Calculated properties

According to LC-ωPBE-D3(BJ)/SMD//B3LYP-D4 with no outer waters and a literature proton hydration energy, the [Ru(HO<sub>2</sub>)<sub>3</sub>(H<sub>2</sub>O)<sub>3</sub>]⁺/⁰ couple in water (ligand, in any protonation state: peroxide) (remark: the same calculation in ωB97M-V/SMD missed its lab check; the method's mean absolute error on like measurements is 0.44 V; a structure keeps a stray imaginary mode) has a standard reduction potential vs SHE of 0.71 V. According to rev-vdW-DF2 with spin-orbit coupling, a 6-layer stack of WSe2 in AbA CaC AbA BcB CaC AbA stacking (sites lettered from the bottom, anions in capitals) (remark: not checked against measurements) has a mean electrostatic potential at layer 2's atoms minus layer 1's (from the bottom) of 60.0 mV, a mean electrostatic potential at layer 3's atoms minus layer 2's (from the bottom) of -51.5 mV, a mean electrostatic potential at layer 4's atoms minus layer 3's (from the bottom) of -53.0 mV, a mean electrostatic potential at layer 5's atoms minus layer 4's (from the bottom) of -53.2 mV and a mean electrostatic potential at layer 6's atoms minus layer 5's (from the bottom) of -61.5 mV. According to r2SCAN with semicore states, an O atom (bonded to 3 In at 2.08 to 2.13 Å) in a-In–Ga–Zn–O with cation ratio In:Ga:Zn = 2:1:3 (quenched sample no. 5, free of defects) (remark: such values missed their lab check; a learned potential made the glass) has a quadrupole coupling C_Q of ¹⁷O of 5.81 MHz. According to DD-PBE0 on HSE06 geometries, the Al–Fe complex (Al<sub>Ga</sub>–Fe<sub>Ga</sub>) in α-gallium nitride (charge 0, spin 5/2, about C1 symmetry, nucleus: Ga with 4 N at 1.94 to 1.95 Å, 3.2 Å from the atom with the most spin, mean of 2 alike) (remark: the isotropic part lacks core polarization) has an isotropic ⁶⁹Ga hyperfine coupling a of 7.15 MHz and an axial ⁶⁹Ga hyperfine coupling b (A∥ = a + 2b) of 1.00 MHz. At the DFT-HSE06 level, substitutional N on an O site with added H near the amorphous Al<sub>2</sub>O<sub>3</sub>/amorphous InGa<sub>3</sub>Zn<sub>2</sub>O<sub>8</sub> interface (at a depth of 0.2 Å in amorphous InGa<sub>3</sub>Zn<sub>2</sub>O<sub>8</sub> from interface 1) (remark: one site in one model; includes a wider rearrangement of the stack; an unsure charge correction; the passivant doesn't stay bonded at the defect; its depth differs with its charge; not checked against measurements) shows a binding energy (positive if bound) relative to a free H atom (Fermi level at mid-gap of amorphous InGa3Zn2O8) of 4.46 eV. According to HSE06 on r2SCAN geometries, germanium-doped cubic BN (space group F-43m), 6.25% B-site substitution, 5.3×10²¹ cm⁻³ (neutral dopants in a periodic supercell, undoped r2SCAN lattice parameters, without SOC) (remark: this method missed its lab check) has a theoretical change in the band gap (undoped host with as many electrons in jellium) of -0.188 eV, an optical effective mass (undoped host with as many electrons in jellium) of 0.452 m_e and a unscreened plasma energy (undoped host with as many electrons in jellium) of 4.03 eV. At the r2SCAN+rVV10 level, one N atom on free-standing monolayer 1H-WS2 with two S vacancies, one in each face and as close as they can be (at the transition state for passing through) (remark: bonds of the sheet break open) shows a harmonic wavenumber of the guest with the sheet held still (highest mode) of 737 cm-1, a harmonic wavenumber of the guest with the sheet held still (2nd highest mode) of 705 cm-1 and a harmonic wavenumber of the guest with the sheet held still (3rd highest mode, negative if imaginary) of -302 cm-1. According to PBEsol ΔSCF on HSE06 geometries, a Hf atom (bonded to 6 O at 2.05 to 2.30 Å; 2.1 Å from the defect's centre; 4.1 Å into the monoclinic HfO2 from the interface) at an O vacancy (charge 0; 5.9 Å into the monoclinic HfO2 from the interface) in a stack of HfO<sub>2</sub> (monoclinic, (001) orientation) on SiO<sub>2</sub> (amorphous) (remark: atoms' shifts narrowly missed their lab check; one small model of the interface; the frozen core made Hf's shifts 21% too large in test molecules) has a core-level Hf 4f binding-energy shift (relative to the same atom without the defect) of -0.66 eV, an initial-state part of the Hf 4f shift (relative to the same atom without the defect) of -0.29 eV and a final-state (screening) part of the Hf 4f shift (relative to the same atom without the defect) of -0.37 eV. According to r2SCAN-D4/SMD//B3LYP-D4, the aqueous Sn(OH)-OSnOH + HCl reaction (Sn–O cleavage, SnO cluster model) (explicit solvation by 3 extra waters, 1 molar etchant in preassociated form, bond from metal to entering group formed first) (remark: this method missed its lab check; rough, as its top isn't a saddle; the metal has fewer neighbors than in many solids, so may react far more easily than its film; the metal may hold too few waters; ωB97M-V's barriers on metals are below measured ones; forms with a further bridge, which can be much lower, were left out) has a Gibbs energy barrier at 25 °C (largest rise from the reactants or any minimum reached first) of 21.9 kJ/mol and a log10 of the Eyring rate per bond in s⁻¹ (25 °C, 1 mol/L of preassociated etchant) of 9.0. According to DFT-r2SCAN, a Zn atom (bonded to 4 O; to 5 O without the defect; 3.94 Å from the defect) at an O vacancy with one H 2.2 Å away (charge -1; as H on metal; the missing O was bonded to 2 Ga and 1 Zn; the metals nearest to the vacant site are Ga at 1.4 Å, Ga at 1.6 Å, Zn at 2.4 Å, Ga at 2.7 Å and Zn at 3.1 Å) in amorphous Ga-Zn oxide (Ga:Zn = 5:1) (remark: such values missed their lab check; a learned potential made the glass; metals trap two of the electrons) has a quadrupole coupling C_Q of ⁶⁷Zn of -27.4 MHz and a field-gradient asymmetry η of 0.70. At the r2SCAN+rVV10//rev-vdW-DF2 level, Rh(acac)3* -> Rh(CH<sub>3</sub>C(O)CHC(CH<sub>2</sub>)O)(acac)2* + H* on Rh(211), O precoverage 5.6 per nm² (1.78 nm² cell, acac: acetylacetonate) (remark: the same calculation in rev-vdW-DF2 missed its lab check on clean surfaces' barriers; any barrier to entering the layer is left out; the slab's lower magnetic state isn't used) shows an energy of the transition state relative to the gas-phase reactant of -1.48 eV. According to LAK on r2SCAN geometries, an O atom (bonded to 2 Ga and 1 Zn at 1.84 to 2.03 Å) in a-In–Ga–Zn–O with cation ratio In:Ga:Zn = 1:1:2 (quenched sample no. 8, free of defects) (remark: such values missed their lab check; a learned potential made the glass) has a quadrupole coupling C_Q of ¹⁷O of 3.65 MHz.